DFT results

According to DFT (r2SCAN), Rh₆MnW (P4/mmm, tetragonal) has an average volume of tungsten atoms by Bader partitioning of 12.8 Å³, an average volume of manganese atoms by Bader partitioning of 10.1 Å³ and an average volume of rhodium atoms by Bader partitioning of 14.8 Å³.
At the DFT (r2SCAN) level, Sc₆CP₃ (P2₁/c, monoclinic) shows an average volume of scandium atoms by Bader partitioning of 12.1 Å³, an average volume of carbon atoms by Bader partitioning of 20.1 Å³ and an average volume of phosphorus atoms by Bader partitioning of 29.7 Å³.
According to r²SCAN+rVV10, In₂BiSe₄ (I4/m, tetragonal) has an average volume of bismuth atoms by Bader partitioning of 34.4 Å³, an average volume of indium atoms by Bader partitioning of 19.2 Å³ and an average volume of selenium atoms by Bader partitioning of 33.7 Å³.
According to r²SCAN+rVV10, K₂SiS₄ (C2/m, monoclinic) has an average volume of potassium atoms by Bader partitioning of 21.5 Å³, an average volume of silicon atoms by Bader partitioning of 5.8 Å³ and an average volume of sulfur atoms by Bader partitioning of 33.1 Å³.
According to DFT (r2SCAN), HfSrN₂ (I4̄2d, tetragonal) has an average volume of strontium atoms by Bader partitioning of 18.6 Å³, an average volume of hafnium atoms by Bader partitioning of 13.1 Å³ and an average volume of nitrogen atoms by Bader partitioning of 19.4 Å³.
According to r²SCAN+rVV10, C₂₆H₂₄CuF₂N₄O₈ (P1̄, triclinic) has an average volume of nitrogen atoms by Bader partitioning of 15.3 Å³, an average volume of hydrogen atoms by Bader partitioning of 4.6 Å³, an average volume of copper atoms by Bader partitioning of 10.2 Å³, an average volume of carbon atoms by Bader partitioning of 9.9 Å³, an average volume of oxygen atoms by Bader partitioning of 16.6 Å³ and an average volume of fluorine atoms by Bader partitioning of 16.0 Å³.
According to DFT (r2SCAN), Sn₄Zn₃Ba₂Ge (P4̄m2, tetragonal) has an average volume of barium atoms by Bader partitioning of 27.9 Å³, an average volume of zinc atoms by Bader partitioning of 19.9 Å³, an average volume of tin atoms by Bader partitioning of 30.5 Å³ and an average volume of germanium atoms by Bader partitioning of 24.8 Å³.
At the DFT (r2SCAN) level, RuMn₃Nb₂ (C2/m, monoclinic) shows an average volume of niobium atoms by Bader partitioning of 15.7 Å³, an average volume of manganese atoms by Bader partitioning of 12.9 Å³ and an average volume of ruthenium atoms by Bader partitioning of 18.9 Å³.
At the DFT (r2SCAN) level, GaPtIrTi (I4̄m2, tetragonal) shows an average volume of titanium atoms by Bader partitioning of 8.9 Å³, an average volume of iridium atoms by Bader partitioning of 19.2 Å³, an average volume of platinum atoms by Bader partitioning of 18.8 Å³ and an average volume of gallium atoms by Bader partitioning of 11.5 Å³.
According to DFT (r2SCAN), Sc₄GeC₂ (Cmcm, orthorhombic) has an average volume of scandium atoms by Bader partitioning of 11.3 Å³, an average volume of germanium atoms by Bader partitioning of 31.1 Å³ and an average volume of carbon atoms by Bader partitioning of 18.7 Å³.
According to DFT (r2SCAN), SnCo₂Hf₂ (P4/mbm, tetragonal) has an average volume of hafnium atoms by Bader partitioning of 14.2 Å³, an average volume of cobalt atoms by Bader partitioning of 16.4 Å³ and an average volume of tin atoms by Bader partitioning of 23.3 Å³.
At the DFT (r2SCAN) level, Al₂Au₈Cr (C2/m, monoclinic) shows an average volume of chromium atoms by Bader partitioning of 11.6 Å³, an average volume of gold atoms by Bader partitioning of 20.0 Å³ and an average volume of aluminum atoms by Bader partitioning of 6.6 Å³.
At the DFT (r2SCAN) level, B2 CoZr shows an average volume of zirconium atoms by Bader partitioning of 14.4 Å³ and an average volume of cobalt atoms by Bader partitioning of 18.6 Å³.
According to r²SCAN+rVV10, La4SiAsS2 (P2/m) has an average volume of lanthanum atoms by Bader partitioning of 23.1 Å³, an average volume of silicon atoms by Bader partitioning of 34.9 Å³, an average volume of arsenic atoms by Bader partitioning of 34.3 Å³ and an average volume of sulfur atoms by Bader partitioning of 30.2 Å³.
According to r²SCAN+rVV10, YTl₂NaCl₆ (P2₁/c, monoclinic) has an average volume of sodium atoms by Bader partitioning of 8.8 Å³, an average volume of thallium atoms by Bader partitioning of 31.4 Å³, an average volume of yttrium atoms by Bader partitioning of 13.7 Å³ and an average volume of chlorine atoms by Bader partitioning of 32.4 Å³.
At the DFT (r2SCAN) level, AlRh₃Mg₂ (Cmmm, orthorhombic) shows an average volume of magnesium atoms by Bader partitioning of 5.0 Å³, an average volume of rhodium atoms by Bader partitioning of 23.0 Å³ and an average volume of aluminum atoms by Bader partitioning of 5.9 Å³.
At the r²SCAN+rVV10 level, C12H9Ag3As2N2O12 (P-1) shows an average volume of silver atoms by Bader partitioning of 19.7 Å³, an average volume of carbon atoms by Bader partitioning of 10.3 Å³, an average volume of arsenic atoms by Bader partitioning of 8.9 Å³, an average volume of oxygen atoms by Bader partitioning of 15.7 Å³, an average volume of nitrogen atoms by Bader partitioning of 7.0 Å³ and an average volume of hydrogen atoms by Bader partitioning of 4.3 Å³.
According to DFT (r2SCAN), In₃Pd₂Sr (Cmcm, orthorhombic) has an average volume of strontium atoms by Bader partitioning of 21.0 Å³, an average volume of palladium atoms by Bader partitioning of 22.4 Å³ and an average volume of indium atoms by Bader partitioning of 24.0 Å³.
At the DFT (r2SCAN) level, Ni₅ZrSi₂ (Immm, orthorhombic) shows an average volume of zirconium atoms by Bader partitioning of 13.8 Å³, an average volume of nickel atoms by Bader partitioning of 12.5 Å³ and an average volume of silicon atoms by Bader partitioning of 11.7 Å³.
At the DFT (r2SCAN) level, CuBiO₂ (Immm, orthorhombic) shows an average volume of bismuth atoms by Bader partitioning of 19.9 Å³, an average volume of copper atoms by Bader partitioning of 18.4 Å³ and an average volume of oxygen atoms by Bader partitioning of 13.8 Å³.
At the DFT (r2SCAN) level, Co₆ScAs₄ (P6̄m2, hexagonal) shows an average volume of scandium atoms by Bader partitioning of 10.6 Å³, an average volume of cobalt atoms by Bader partitioning of 11.2 Å³ and an average volume of arsenic atoms by Bader partitioning of 16.1 Å³.
According to DFT (r2SCAN), IrAg₃F₇ (Cm, monoclinic) has an average volume of silver atoms by Bader partitioning of 18.7 Å³, an average volume of iridium atoms by Bader partitioning of 12.2 Å³ and an average volume of fluorine atoms by Bader partitioning of 13.0 Å³.
At the DFT (r2SCAN) level, ZnY₆S₅ (C2/m, monoclinic) shows an average volume of yttrium atoms by Bader partitioning of 15.6 Å³, an average volume of zinc atoms by Bader partitioning of 30.8 Å³ and an average volume of sulfur atoms by Bader partitioning of 27.5 Å³.
According to DFT (r2SCAN), Ga₂Au₉Ca₃ (Pnnm, orthorhombic) has an average volume of calcium atoms by Bader partitioning of 13.7 Å³, an average volume of gold atoms by Bader partitioning of 23.9 Å³ and an average volume of gallium atoms by Bader partitioning of 14.9 Å³.